Calculated properties

HSE predicts that the (Mg_Si + N_O) complex in alpha-quartz silica (charge 0, spin 1/2, about C1 symmetry, nucleus: O with 1 Si at 1.56 Å and 1 Mg at 1.85 Å, 2.85 Å from the atom with the most spin) has a net p spin on the atom (in its PAW sphere) of 0.013 electrons.